First-principles data

We ran LAK + Landauer transport on the Σ21 (111) twist grain boundary in rock-salt TiN (remark: the same calculation in r2SCAN missed its lab check on pure metals' clean boundaries) and found that its RA is 0.947 fΩ m², its average reflection probability R is 55.6 % and its conductance per area from the Landauer formula is 0.5874 ×10¹⁵ S/m².
We ran PBEsol + Landauer transport on the Σ27 (552)[1-10] symmetric tilt grain boundary in fcc Al (remark: the same calculation in r2SCAN missed its lab check) and found that its RA is 0.383 fΩ m², its average reflection probability R is 35.9 % and its conductance per area from the Landauer formula is 0.9358 ×10¹⁵ S/m².
We ran LAK + Landauer transport on the Σ37 (750)[001] symmetric tilt grain boundary in bcc Mo (remark: the same calculation in r2SCAN missed its lab check) and found that its RA is 0.692 fΩ m², its average reflection probability R is 44.1 % and its conductance per area from the Landauer formula is 0.6381 ×10¹⁵ S/m².
We ran r2SCAN + Landauer transport on the fcc Ir(111) / 1 atomic plane of rock-salt TiN(001) / fcc Ir(111) junction (stacking sequence from the bottom, 16:11:16 surface-cell match, coherency strain at most 2.4%, relative azimuthal rotation of close-packed rows between neighbours 4° then 4°, untwinned leads of identical orientation) (remark: this method missed its lab check on sharp joins of pure metals; an idealized interface) and found that its RA is 1.36 fΩ m², its average reflection probability R is 72.2 % and its conductance per area from the Landauer formula is 0.5298 ×10¹⁵ S/m².
We ran PBEsol + Landauer transport on the asymmetric 35.4° grain boundary (1 -4 1)/(-11 -4 5) (Σ27) in fcc Rh (remark: the same calculation in r2SCAN missed its lab check) and found that its RA is 0.456 fΩ m², its mean reflection coefficient for electrons arriving from the (1 4̄ 1) grain is 51.8 %, its mean reflection coefficient for electrons arriving from the (1̄1 4̄ 5) grain is 51.4 % and its conductance per area from the Landauer formula is 1.132 ×10¹⁵ S/m².
We ran r2SCAN + Landauer transport on the hcp Ru(0001) / L12 Ni3Si(111) junction (bottom-up sequence, lattice matching 13:4 (surface cells), largest strain 0.2%, in-plane rotation of close-packed rows 14° per successive crystal) (remark: this method missed its lab check on sharp joins of pure metals; an idealized interface; it has moments that may be an artifact) and found that its RA is 3.51 fΩ m², its average reflection probability R for electrons incident from the lower Ru side is 88.9 %, its averaged electron reflection probability from the overlying Ni₃Si side is 42.1 % and its conductance per area from the Landauer formula is 0.1867 ×10¹⁵ S/m².
We ran PBEsol + Landauer transport on the fcc Cu(111) / 4 atomic planes of CsCl-type NiAl(110) / fcc Cu(111) junction (stacking sequence from the bottom, 16:8:16 surface-cell match, coherency strain at most 3.3%, relative azimuthal rotation of close-packed rows between neighbours 10° then 10°, untwinned leads of identical orientation) (remark: the same calculation in r2SCAN missed its lab check on sharp joins of pure metals; an idealized interface) and found that its RA is 0.475 fΩ m², its average reflection probability R is 34.5 % and its conductance per area from the Landauer formula is 0.7277 ×10¹⁵ S/m².
When the fcc Ir Σ9[11̄0](5 5 11)/(1 1 13) ATGB is calculated with PBEsol + Landauer transport (remark: the same calculation in r2SCAN missed its lab check), the RA is 0.559 fΩ m², the mean reflection coefficient for electrons arriving from the (5 5 11) grain is 53.0 %, the mean reflection coefficient for electrons arriving from the (1 1 13) grain is 53.4 % and the conductance per area from the Landauer formula is 0.9515 ×10¹⁵ S/m².
We ran PBEsol + Landauer transport on the asymmetric 48.2° grain boundary (5 -7 1)/(-1 -1 1) (Σ15) in CsCl-type NiAl (remark: the same calculation in r2SCAN missed its lab check on pure metals' clean boundaries; may not be converged) and found that its RA is 0.812 fΩ m², its mean reflection coefficient for electrons arriving from the (5 7̄ 1) grain is 44.9 %, its mean reflection coefficient for electrons arriving from the (1̄ 1̄ 1) grain is 47.5 % and its conductance per area from the Landauer formula is 0.5693 ×10¹⁵ S/m².
We ran PBEsol + Landauer transport on the hcp-Re(0001)/bcc-W(110) interface (bottom-up sequence, lattice matching 15:14 (surface cells), largest strain 0.7%, in-plane rotation of close-packed rows 11° per successive crystal) (remark: the same calculation in r2SCAN missed its lab check; an idealized interface; may not be converged) and found that its RA is 1.11 fΩ m², its average reflection probability R for electrons incident from the lower Re side is 67.4 %, its electron reflection coefficient R (mean), top W side incidence is 43.5 % and its conductance per area from the Landauer formula is 0.5015 ×10¹⁵ S/m².
When the Σ59 (553)[1-10] symmetric tilt grain boundary in fcc Cu is calculated with r2SCAN + Landauer transport (remark: this method missed its lab check), the RA is 0.211 fΩ m², the average reflection probability R is 19.3 % and the conductance per area from the Landauer formula is 0.9127 ×10¹⁵ S/m².
When the (111)-oriented CoSi₂–C–CoSi₂ sandwich with Si-terminated CaF2-structure leads and 3.3 interlayer atoms per nm² (lower layer first, close-packed directions parallel, aligned electrodes) is calculated with PBEsol + Landauer transport (remark: the same calculation in r2SCAN missed its lab check on sharp joins of pure metals; an idealized interface; a lower structure may exist), the RA is 1.16 fΩ m², the average reflection probability R is 49.3 % and the conductance per area from the Landauer formula is 0.4238 ×10¹⁵ S/m².
We ran PBEsol + Landauer transport on the CsCl-type IrAl(110)–F–CsCl-type IrAl(110) junction with 7.9 F atoms per nm² (lower layer first, close-packed rows parallel) (remark: the same calculation in r2SCAN missed its lab check on sharp joins of pure metals; an idealized interface; a lower structure may exist) and found that its RA is 10.9 fΩ m², its average reflection probability R is 77.7 % and its conductance per area from the Landauer formula is 0.07152 ×10¹⁵ S/m².
When the bcc Mo(110) / 4 atomic planes of fcc Al(111) / bcc Mo(110) junction (stack given from the bottom up, maximum strain 2.8%, parallel close-packed rows) is calculated with LAK + Landauer transport (remark: the same calculation in r2SCAN missed its lab check on sharp joins of pure metals; an idealized interface; a layer is distorted or partly rebuilt), the RA is 1.47 fΩ m², the average reflection probability R is 61.9 % and the conductance per area from the Landauer formula is 0.4218 ×10¹⁵ S/m².
When the asymmetric (1 2̄ 0)/(1̄ 4̄ 2) GB with 67° misorientation in MnP-type RhSi is calculated with r2SCAN + Landauer transport (remark: this method missed its lab check on pure metals' clean boundaries), the RA is 4.78 fΩ m², the mean reflection coefficient for electrons arriving from the (1 2̄ 0) grain is 62.8 %, the mean reflection coefficient for electrons arriving from the (1̄ 4̄ 2) grain is 63.9 % and the conductance per area from the Landauer formula is 0.1325 ×10¹⁵ S/m².
We ran r2SCAN + Landauer transport on the C54 TiSi₂(001) homojunction with 11.9 C at./nm² at the interface (stack given bottom-up, no twist between close-packed rows, shortest axis a, longest axis c) (remark: this method missed its lab check on sharp joins of pure metals; an idealized interface; a lower structure may exist) and found that its RA is 2.49 fΩ m², its average reflection probability R is 57.3 % and its conductance per area from the Landauer formula is 0.2300 ×10¹⁵ S/m².
We ran LAK + Landauer transport on the Σ17 (334)[1-10] symmetric tilt grain boundary in CsCl-type RhAl (remark: the same calculation in r2SCAN missed its lab check on pure metals' clean boundaries; a lower structure may exist) and found that its RA is 3.43 fΩ m², its average reflection probability R is 58.2 % and its conductance per area from the Landauer formula is 0.1697 ×10¹⁵ S/m².
When the (20-21) twin boundary in WC-type WC is calculated with LAK + Landauer transport (remark: the same calculation in r2SCAN missed its lab check on pure metals' clean boundaries), the RA is 11.9 fΩ m², the average reflection probability R is 71.2 % and the conductance per area from the Landauer formula is 0.05970 ×10¹⁵ S/m².
We ran PBEsol + Landauer transport on the Σ3 (111)[1-10] symmetric tilt grain boundary in bcc Nb (remark: the same calculation in r2SCAN missed its lab check; a lower structure of the clean boundary exists) and found that its RA is 0.424 fΩ m², its average reflection probability R is 44.6 % and its conductance per area from the Landauer formula is 1.051 ×10¹⁵ S/m².
When the asymmetric 48.9° grain boundary (1 -4 0)/(-10 -2 7) (Σ51) in bcc Ta is calculated with PBEsol + SOC + Landauer transport (remark: the same calculation in r2SCAN missed its lab check; a lower structure may exist; may depend on the cell's size; a form of nearly equal energy has another resistance), the RA is 1.06 fΩ m², the mean reflection coefficient for electrons arriving from the (1 4̄ 0) grain is 65.8 %, the mean reflection coefficient for electrons arriving from the (1̄0 2̄ 7) grain is 65.0 % and the conductance per area from the Landauer formula is 0.6153 ×10¹⁵ S/m².
When the bcc Mo(110) / Y-terminated CrB-type YSi(010) junction (bottom-up sequence, lattice matching 14:6 (surface cells), largest strain 1.2%, in-plane rotation of close-packed rows 6° per successive crystal) is calculated with PBEsol + Landauer transport (remark: the same calculation in r2SCAN missed its lab check on sharp joins of pure metals; an idealized interface), the RA is 3.60 fΩ m², the average reflection probability R for electrons incident from the lower Mo side is 85.4 %, the averaged electron reflection probability from the overlying YSi side is 40.1 % and the conductance per area from the Landauer formula is 0.1741 ×10¹⁵ S/m².
When the bcc W(110)/F (7 at./nm²)/fcc Cu(111) stack (bottom-up sequence, lattice matching 14:18 (surface cells), largest strain 1.3%, in-plane rotation of close-packed rows 6° per successive crystal) is calculated with r2SCAN + Landauer transport (remark: this method missed its lab check on sharp joins of pure metals; an idealized interface; a lower structure may exist), the RA is 2.19 fΩ m², the average reflection probability R for electrons incident from the lower W side is 61.9 %, the electron reflection coefficient R (mean), top Cu side incidence is 72.5 % and the conductance per area from the Landauer formula is 0.3066 ×10¹⁵ S/m².
When the (505̄2)[12̄10] symmetric tilt grain boundary of hcp Ru is calculated with PBEsol + Landauer transport (remark: the same calculation in r2SCAN missed its lab check), the RA is 0.772 fΩ m², the average reflection probability R is 53.2 % and the conductance per area from the Landauer formula is 0.6883 ×10¹⁵ S/m².
When the CsCl-type NiAl(110) / about 10 Å of melt-quenched W2N / CsCl-type NiAl(110) junction (lowest-E of 3 small models, layers in order from the bottom up, parallel close-packed rows) is calculated with PBEsol + Landauer transport (remark: the same calculation in r2SCAN missed its lab check on sharp joins of pure metals; a learned potential made the glass; the film has reacted with the leads), the RA is 2.81 fΩ m², the average reflection probability R is 74.6 % and the conductance per area from the Landauer formula is 0.2657 ×10¹⁵ S/m².